First-principles data

ThSnOSe2 (P4/nmm)
functional: r²SCAN+rVV10
volumetric mass density: 7.81 g/cm^3
cohesive energy (E_coh): 5.71 eV/atom

NaFeCuAs2 (I-4m2)
functional: DFT-r2SCAN
volumetric mass density: 5.25 g/cm^3
cohesive energy (E_coh): 3.34 eV/atom
D(EF): 0.353 per eV per atom

ordered KW1.5Mo1.5Se3 (P-6)
functional: r²SCAN+rVV10
net magnetization: 0.00 μB/atom

ThCoB4 (I4/mmm)
functional: DFT-r2SCAN
cell volume per atom: 10.8 Å3/atom

BaMn2GeAs (I4mm)
functional: DFT-r2SCAN
highest magnetic moment on any atom: 3.79 μB
spontaneous magnetization: 0.00 T
absolute DOS spin polarization at EF: 0.0 %
energy by which FM order is favored over the best competing order: -206 meV per magnetic atom

Mn3BeAlSi4 (Fdd2)
functional: DFT-PBE
net magnetization: 0.00 μB/atom

hcp Co (P63/mmc)
functional: DFT-r2SCAN
volumetric mass density: 9.21 g/cm^3
energy relative to the most stable decomposition products: 34 meV/atom
cohesive energy (E_coh): 4.70 eV/atom
D(EF): 0.79 per eV per atom
measured: density = 8.9 g/cm³ (α, hexagonal), cohesive energy = 4.39 eV per atom (0 K)

PbSbO2I (Cmcm)
functional: DFT-HSE06
net magnetization: 0.00 μB/atom

Zr2Pt2GaSb (I-42d), NSP calculation
functional: r²SCAN+D3
cell volume per atom: 20.4 Å3/atom

Cs4SnCl6 (R-3c)
functional: DFT-r2SCAN
net magnetization: 0.00 μB/atom

CsTa3S6 (P-62m)
functional: r²SCAN+rVV10
volumetric mass density: 5.67 g/cm^3
energy relative to the most stable decomposition products: -51 meV/atom
cohesive energy (E_coh): 5.82 eV/atom
D(EF): 0.44 per eV per atom

K2Pu3O10 (I4/mmm)
functional: DFT-r2SCAN
formation energy per atom: -2.48 eV/atom

Bi2Sn3I6 (R-3m)
functional: r²SCAN+rVV10
formation energy per atom: -0.41 eV/atom

ATH (Cc)
functional: r²SCAN+rVV10
volumetric mass density: 2.79 g/cm^3
energy relative to the most stable decomposition products: 25 meV/atom
cohesive energy (E_coh): 4.66 eV/atom
measured: Al(OH)3 (P21/c): cohesive energy = 716.42 kcal/mol (enthalpy of atomisation at 298.15 K); Al(OH)3 (gibbsite, P21/c): density = 2.4 g/cm³ (specific gravity)

Rb2Sn2O3 (Pmmn)
functional: DFT-PBE
volumetric mass density: 4.40 g/cm^3
energy relative to the most stable decomposition products: -67 meV/atom
cohesive energy (E_coh): 3.88 eV/atom

Rb2MgF4 (Fddd)
functional: DFT-r2SCAN
net magnetization: 0.00 μB/atom

TlLuSe2 (R-3m)
functional: r²SCAN+rVV10
volumetric mass density: 8.09 g/cm^3
energy relative to the most stable decomposition products: -74 meV/atom

Ca2W2Si2C (I4/mmm)
functional: DFT-r2SCAN
cell volume per atom: 18.6 Å3/atom

strontium zinc tungstate (C2/m)
functional: DFT-r2SCAN
formation energy per atom: -2.71 eV/atom

Pb2MnNbO6 (P1)
functional: r²SCAN+rVV10
highest magnetic moment on any atom: 3.19 μB
spontaneous magnetization: 0.00 T
energy by which FM order is favored over the best competing order: -11.6 meV per magnetic atom

Mg2(OH)3Cl (R-3m)
functional: DFT-PBE
cell volume per atom: 11.3 Å3/atom

Cs6NaSbTe (Imm2)
functional: DFT-r2SCAN
net magnetization: 0.00 μB/atom

AcCuSn (I41md)
functional: DFT-r2SCAN
G: 27 GPa
Young's modulus (Y): 72 GPa

NiCrF6 (R-3)
functional: DFT-r2SCAN
volumetric mass density: 4.09 g/cm^3
energy relative to the most stable decomposition products: -46 meV/atom
cohesive energy (E_coh): 4.25 eV/atom

γ-titanium monoaluminide (P4/mmm)
functional: DFT-r2SCAN
cell volume per atom: 16.1 Å3/atom

MgNiPtO4 (Imma)
functional: DFT-HSE06
calculated lowest direct bandgap: 3.85 eV
volumetric mass density: 7.42 g/cm^3

KCuF4 (I4/mcm)
functional: DFT-r2SCAN
formation energy per atom: -2.16 eV/atom

RbMn2AlO6 (P1)
functional: r²SCAN+rVV10
cell volume per atom: 13.9 Å3/atom

nickel(I) iodide (F-43m)
functional: r²SCAN+rVV10
highest magnetic moment on any atom: 0.74 μB
spontaneous magnetization: 0.21 T
absolute DOS spin polarization at EF: 69 %
energy by which FM order is favored over the best competing order: 15 meV per magnetic atom

SrPb3F8 (Pm)
functional: PBE0
formation energy per atom: -2.81 eV/atom

Cs2Hg3Te4 (Pbcn), NSP calculation
functional: r²SCAN+rVV10
volumetric mass density: 6.73 g/cm^3
cohesive energy (E_coh): 2.15 eV/atom

La5Pt3 (I4/mcm)
functional: DFT-PBE
formation energy per atom: -0.85 eV/atom